| Formula | Space group | Method | Remark | Energy of mixing ΔE_mix (reference states: Co2NiAl3 and Co2NiIn3, both in space group P4/mmm) [meV per atom] |
|---|---|---|---|---|
| Co4Ni2AlIn5 | I4/mmm | PBEsol+SOC | doubtful: it includes the strain energy of another functional's geometry | 24.59 |